First-principles data

| crystal | space group | case | method | remark | result |
|---|---|---|---|---|---|
| YCd2SbO6 | #146 | - | AM05 | doubtful: it includes the strain energy of another functional's geometry | formation enthalpy -1.8 eV atom⁻¹ |
| Hg2ZnSSe2 | #44 | - | PBEsol | - | atomic volume 25 A^3/atom |
| Sc2AlF9 | #164 | (0001)-plane biaxial strain: -0.8% | PBEsol | - | strain energy 0.671 meV/atom; avg. in-plane stress (+ = tension) -0.920 GPa |
| Cd3HgSTe3 | #160 | - | PET-OMAD-S (machine-learned potential) | - | atomic volume 32 A^3/atom |
| V2GeSi3 | Amm2 | on the lattice of W2GeSi3 | r²SCAN+rVV10 | - | N(E) within ~0.2 eV of E_F 0.425 states/eV per atom |
| Ta4GeSn3 | #215 | - | HSE06 | - | calculated band gap E_g 0.0 eV |
| ZnCdTe2 | #31 | - | r²SCAN | - | average distance from Cd to its 4 nearest neighbors 2.829 Å |
| Ti2PtLiIn2 | #187 | - | PBEsol | - | elastic constant C33 180.6 GPa; elastic constant C44 32.40 GPa; direction-averaged Drude plasma frequency 3.509 eV; Drude plasma frequency for light polarized in the basal plane 2.038 eV; c-axis Drude plasma frequency 5.350 eV; product of resistivity and electron mean free path, averaged over directions 12.64 10⁻¹⁶ Ω m² |